According to r2SCAN meta-GGA, 3C-SiC (F-43m) with Be on 1.56% of the Si sites (7.6×10²⁰ cm⁻³) (periodic array of neutral dopants, at the undoped r2SCAN lattice, site symmetry 3m, no spin-orbit coupling) (remark: the same calculation in HSE06 missed its lab check; another form is close in energy, and other methods may prefer it; the mass is rough, as the band is strongly mixed) has an optical m* for p-type carriers of 0.798 m0 and an intraband plasma frequency of 1.14 eV.
At the HSE06 on r2SCAN+rVV10 geometries level, V-substituted 2H-MoSe2 (P63/mmc, 4.17% of Mo replaced, N_V = 6.7×10²⁰ cm⁻³) (layered bulk, neutral dopants in a periodic supercell, undoped r2SCAN+rVV10 lattice parameters, without SOC) (remark: this method missed its lab check; the sampled k-points may miss some valleys) shows an optical m* for p-type carriers of 0.957 m0 and an intraband plasma frequency of 0.985 eV.
At the r2SCAN meta-GGA level, AlSb (F-43m) with Zn replacing 1.56% of the Al atoms (2.7×10²⁰ cm⁻³) (ordered neutral dopants, r2SCAN+rVV10 lattice parameters of the pristine host, spin-orbit coupling neglected) (remark: the same calculation in HSE06 missed its lab check) shows an optical m* for p-type carriers of 0.411 m0 and an intraband plasma frequency of 0.947 eV.
According to HSE06 on r2SCAN geometries, InAs (F-43m) with Sn replacing 3.12% of the As atoms (5.6×10²⁰ cm⁻³) (ordered neutral dopants, r2SCAN+rVV10 lattice parameters of the pristine host, spin-orbit coupling neglected) (remark: this method missed its lab check; the mass is rough, as the band is strongly mixed) has an optical m* for p-type carriers of 0.445 m0 and an intraband plasma frequency of 1.31 eV.
At the r2SCAN meta-GGA level, F-43m AlSb with [C_Sb] = 1.1×10²¹ cm⁻³ (6.25% of Sb sites) (ordered neutral dopants, r2SCAN+rVV10 lattice parameters of the pristine host, spin-orbit coupling neglected) (remark: the same calculation in HSE06 missed its lab check) shows an optical m* for p-type carriers of 0.449 m0 and an intraband plasma frequency of 1.81 eV.